We ran DFT-PBEsol on Pt$_2$Mo (Immm) and found that its N(E) within ~0.2 eV of E$_F$ is 0.595 states/eV per atom, its average v$_F$ is 5.475 10⁵ m/s, its polycrystalline shear modulus in the Voigt-Reuss-Hill approximation is 156.4 GPa, its E$_{Hill}$ is 401.2 GPa, its Voigt-Reuss-Hill Poisson ratio ν$_{VRH}$ is 0.283 and its longitudinal wave velocity of the polycrystalline aggregate is 5.340 km/s. We ran DFT-r2SCAN on gamma-ZrH (+0.75% shear, axes [001] and [100]) and found that its N(E) within ~0.2 eV of E$_F$ is 0.437 states/eV per atom, its average v$_F$ is 3.449 10⁵ m/s, its orientationally averaged unscreened plasma frequency is 3.923 eV, its bulk resistivity × MFP, directional mean is 13.99 10⁻¹⁶ Ω m², its energy relative to the unstrained structure is 0.144 meV per atom and its σ$_{shear}$ is 0.480 GPa.